Computed values

rhombohedral LaAlO3 [R-3c], N on O's site next to Sr on La's site, charge +2, atom: Sr with 11 O at 2.54 to 3.04 Å, 1 N at 2.64 Å and 2 Al at 3.16 to 3.21 Å, part of the defect
functional: r²SCAN ΔSCF
remark: such values missed their lab check, which had only other elements
Sr 3d core-level binding energy shift relative to substitutional Sr on the La site in charge state -1: 0.53 eV
Sr 3d initial-state CLS vs. Sr_La (q = -1): 0.51 eV
final-state contribution to the Sr 3d core-level shift relative to Sr on the La site in charge state -1: 0.02 eV

antiferrodistortive strontium titanate, Sc replacing Ti, charge -1, atom: Sr with 12 O at 2.59 to 2.95 Å, 3.4 Å from the defect
functional: PBEsol ΔSCF on r²SCAN geometries
remark: such values missed their lab check, which had only other elements
Sr 3d binding energy shift with respect to the pristine bulk: 0.04 eV